DFT results

At the rev-vdW-DF2 level, an ordered monolayer of the phosphonic acid C7H9O3P (R-PO(OH)2 → RPO3H* + H*, R = benzyl, H* on a surface anion) on bare AlN(10-10) (2.59 molecules per nm², 2 per cell) (remark: this kind of calculation missed its lab check; such tilts were far too large; protons moved, so the layer isn't quite the equation's product) shows a mean tilt angle θ of the tails relative to the surface normal of 81.5 degrees.

According to rev-vdW-DF2, an ordered monolayer of the carboxylic acid C7HF5O2 (R-COOH → RCOO* + ½ H2, R = pentafluorophenyl) on bare Co(0001) (3.17 molecules per nm², 2 per cell) (remark: this kind of calculation missed its lab check; such tilts were far too large) has a mean tilt angle θ of the tails relative to the surface normal of 5 degrees.

According to rev-vdW-DF2, an ordered monolayer of the alcohol C4H10O (R-OH → RO* + ½ H2, R = butyl) on pristine (100) facet of Cu (2-molecule cell, 5.26 molecules/nm²) (remark: this kind of calculation missed its lab check; such tilts were far too large) has a mean tilt angle θ of the tails relative to the surface normal of 40 degrees.

At the rev-vdW-DF2 level, an ordered monolayer of the amine C8H19N (R-NH2 → RNH2*, R = octyl) on uncoated rutile-phase SnO$_2$(110) (2-molecule cell, 3.11 molecules/nm²) (remark: this kind of calculation missed its lab check; sensitive to the slab's thickness; such tilts were far too large) shows a mean tilt angle θ of the tails relative to the surface normal of 59 degrees.

According to rev-vdW-DF2, an ordered monolayer of the phosphonic acid C6H2F5O3P (R-PO(OH)2 → RPO3H* + ½ H2, R = pentafluorophenyl) on pristine (111) facet of Ag (2-molecule cell, 3.47 molecules/nm²) (remark: this kind of calculation missed its lab check; such tilts were far too large) has a mean tilt angle θ of the tails relative to the surface normal of 40.5 degrees.

At the rev-vdW-DF2 level, an ordered monolayer of the carboxylic acid C8H8O2 (R-COOH → RCOO* + ½ H2, R = benzyl) on bare RuAl(110) (3.19 molecules per nm², 2 per cell) (remark: this kind of calculation missed its lab check; r2SCAN+rVV10's magnetism here may be an artefact; such tilts were far too large; a ring has leant over, and binds through its carbons) shows a mean tilt angle θ of the tails relative to the surface normal of 85.5 degrees.

According to rev-vdW-DF2, an ordered monolayer of C6H6O (R-OH → RO* + ½ H2, R = phenyl) on uncoated NiAl(110) substrate (2-molecule cell, 4.33 molecules/nm²) (remark: this kind of calculation missed its lab check; such tilts were far too large) has a mean tilt angle θ of the tails relative to the surface normal of 14.5 degrees.

According to rev-vdW-DF2, an ordered monolayer of the sulfonic acid C4H10O3S (R-SO3H → RSO3* + ½ H2, R = butyl) on uncoated TiN(100) substrate (2-molecule cell, 4.48 molecules/nm²) (remark: this kind of calculation missed its lab check; such tilts were far too large) has a mean tilt angle θ of the tails relative to the surface normal of 37 degrees.